Within HSE06, tetragonal MoAgNi2 (I-4m2) (at the lattice parameters of MoRuNi2) is found to have a net magnetization of 0.2 μB/atom.
Within HSE06, tetragonal MnGaSn (I4mm) ((001) biaxial strain, ε_∥ = +1.5%, ε_⊥ = 0) is found to have a net magnetization of 0.0 μB/atom.
Within LAK, trigonal MoCdInF6 (P312) is found to have a net magnetization of 0.3 μB/atom.
rhombohedral NiAgCu3 (R3m) was studied in PBEsol, where its net magnetization equals 0.0 μB/atom.
Within HSE06, rhombohedral Mn3Co4Zn (R-3m) is found to have a net magnetization of 2.4 μB/atom.
Eu3InO (Pm-3m) was studied in PBEsol, where its net magnetization equals 4.2 μB/atom.
Within HSE06, CuCd2As2O8 (P-1) is found to have a net magnetization of 0.1 μB/atom.
Within HSE06, awaruite (Ni3Fe) (-1% [110] uniaxial strain) is found to have a net magnetization of 1.5 μB/atom. Measurements on unstrained Ni3Fe (Cu3Au type, Pm-3m) find a saturation moment per atom of 1.2 μB (ordered, approximate).